First-principles data

With transition-state theory on PBEsol with r²SCAN+rVV10's prefactor, we obtain for a single Cu adatom on Cu(111) (remark: the same calculation in r2SCAN+rVV10 missed its lab check on barriers; only a scale, as the barrier is under 3 kT) a hopping rate per path in the easiest direction at 25 °C of 2e+11 s⁻¹, a hopping rate per path in the easiest direction at 100 °C of 3.2e+11 s⁻¹, a hopping rate per path in the easiest direction at 250 °C of 5.4e+11 s⁻¹ and a hopping rate per path in the easiest direction at 400 °C of 7.2e+11 s⁻¹.